DFT results

4H-SiC (space group P63mc), Ga on C's site, 4H polytype, hexagonal (h) C site, charge +2, 3 unpaired electrons, no free-carrier scattering, 1e20 defects/cm³, averaged over directions by r2SCAN + T-matrix and Boltzmann transport (remark: this method missed its lab check on dopants that give free carriers; the defect's scattering is probably a little low; leaves out scattering by the defect's spin or reorientation) => lattice thermal conductivity at 300 K (free paths limited by boundaries to 20 nm) 23.9 W/(m K), lattice thermal conductivity at 300 K (free paths limited by boundaries to 100 nm) 49.5 W/(m K), lattice thermal conductivity at 300 K (free paths limited by boundaries to 1000 nm) 82.4 W/(m K)